DFT (r2SCAN) gives Sc3NiZn2 (space group P4/mmm) an atomic volume of 17.5 Å3/atom. DFT-PBEsol predicts that monoclinic LaPdCuSn$_{2}$ (space group P2$_{1}$/m) has an atomic volume of 21.5 Å3/atom.